Formula	Space group	Method	Result
Re3S4Cl	P21/c	r2SCAN	hole effective mass along a 3.0 m_e; hole effective mass along b 12 m_e; effective mass of holes along c* 16 m_e
KPuO2	R-3m	r2SCAN	mh (∥ ab) 0.94 m_e; c-axis hole effective mass 34 m_e
Pr2Te4O11	C2/c	r2SCAN	effective mass of holes along c* 1.1 m_e; hole effective mass along b 2.8 m_e; hole effective mass along a 4.9 m_e
KAgBaCl4	P21/m	r²SCAN+rVV10	hole effective mass along b 0.80 m_e; hole eff. mass (18° from [101]) 24 m_e; hole eff. mass (7° from [10−1]) 38 m_e
Sr2Np2O7	P21/m	r2SCAN	hole effective mass along b 3.4 m_e
Ac3MoN5	I4/mcm	r2SCAN	mh (∥ ab) 0.56 m_e; c-axis hole effective mass 19 m_e
PdS6I2	P-1	r²SCAN+rVV10	hole effective mass mh* at 4° from [100] 0.54 m_e; hole eff. mass (6° from c) 3.5 m_e; mh* (7° from b*) 5.6 m_e
Y4MnSe7	Cm	r²SCAN+rVV10	hole effective mass at 2° from the normal to the ab plane 0.47 m_e; hole effective mass mh* at 2° from [100] 1.9 m_e; hole effective mass along b 3.0 m_e
RbSi2BO6	P212121	r2SCAN	c-axis hole effective mass 22 m_e; hole effective mass along b 23 m_e
RbAuGa2Br8	P-3	r²SCAN+rVV10	mh (∥ ab) 4.2 m_e; c-axis hole effective mass 3.8 m_e
Cs2Th(AsO4)2	I41/amd	r2SCAN	mh (∥ ab) 2.0 m_e; c-axis hole effective mass 15 m_e
Cs2TiF7	C2/c	r2SCAN	hole effective mass along b 5.3 m_e
BiIn2GaSe6	C2/c	r²SCAN+rVV10	m* of holes at 9° from the normal to (100) 1.1 m_e; hole eff. mass (9° from c) 1.6 m_e; hole effective mass along b 2.8 m_e
CuSb2F12	P-1	r²SCAN+rVV10	mh* along [1−10] 6.1 m_e
Pb2V3O9	P1	r²SCAN+U	hole eff. mass (6° from [101]) 13 m_e; hole eff. mass (26° from [11−1]) 43 m_e
Sn2O(CO3)	P212121	r2SCAN	hole effective mass along a 3.5 m_e; c-axis hole effective mass 4.8 m_e; hole effective mass along b 8.0 m_e
beta-ferrous molybdate	C2/m	r²SCAN+U	hole effective mass along b 4.1 m_e; hole eff. mass (25° from [101]) 12 m_e
Eu2SBr2	R-3m	r²SCAN+rVV10	mh (∥ ab) 4.9 m_e
TbYO2(OH)2	Pm	r2SCAN	hole effective mass along a 1.0 m_e; hole effective mass along b 1.5 m_e; effective mass of holes along c* 12 m_e
Sr2AlGeAs	P21/m	r²SCAN+rVV10	hole effective mass along b 0.10 m_e; hole effective mass at 7° from the normal to the ab plane 0.77 m_e; hole effective mass mh* at 7° from [100] 1.6 m_e
Li2ScAsSe4	P2/m	r2SCAN	hole effective mass mh* at 14° from [100] 0.15 m_e; hole effective mass at 14° from the normal to the ab plane 0.61 m_e; hole effective mass along b 0.82 m_e
Ba3ScBi3	P21/c	r²SCAN+rVV10	hole effective mass along b 0.95 m_e; hole eff. mass (9° from [101]) 1.1 m_e; hole effective mass mh* at 20° from [100] 4.0 m_e
NaBiO2	C2/c	r2SCAN	hole eff. mass (20° from c) 0.45 m_e; hole effective mass along b 0.99 m_e; m* of holes at 20° from the normal to (100) 3.0 m_e
Hg3CdCl8	R-3m	r²SCAN+rVV10	mh (∥ ab) 2.7 m_e; c-axis hole effective mass 1.6 m_e